DFT results

AuPdLa₂Mg₄ in #38, Ni dopant on an Au site (Ni_Au), substitution level 1/4 by HSE06 (remark: doubtful: it includes the strain energy of another functional's geometry) -> substitution energy 1.11 eV